Calculated properties

## In3AlO6 [P-6m2], N substituting for O (next to 4 In), 1 in 18
PBEsol results
total spin magnetic moment of the cell: 1 μB
maximum local spin moment: 0.344 μB

## BiSbSeTe2 [Cm], sheet, 1 layer
HISS results
computed minimum direct energy gap: 1.413 eV
harmonic average of the effective mass of holes over crystal directions: 0.291 m₀

## Sc2Co6B [Fm-3m, No. 225], Co(Sc)^× center, 36-atom supercell, referenced to the pure elements
SevenNet-l3i5 (machine-learned potential) results
formation energy E_f: 1.5 eV

## Ca4MgAu [F-43m], Ag substituting for Mg, 1 in 4
HSE06 results
D(E) averaged from about 0.4 eV below to about 0.4 eV above EF: 0.697 states/eV per atom